Compound, Case, Functional, Remark, Rough share of the projected density of states at the Fermi level (on Ti) [%], Rough share of the projected density of states at the Fermi level (on B) [%], Rough share of the projected density of states at the Fermi level (on N) [%]
Ti₆₀B₁₅N₂₅ (amorphous), melt-quench model, r2SCAN on PBEsol geometries, some light atoms bonded to each other; a learned potential made the glass, 95, 2, 3